DFT results

HfCu6Ga (space group P4/mmm) by PET-OMat-S (machine-learned potential) → formation energy 0.0 eV/atom